DFT results

When a sheet of CrS2 (R3m) (1 layer) is calculated with LAK, the electron affinity χ is 5.09 eV. When the (100) surface of SiGe (C2) (7.9 Å film, hydrogen-capped) is calculated with TPSS, the electron affinity χ is 3.25 eV.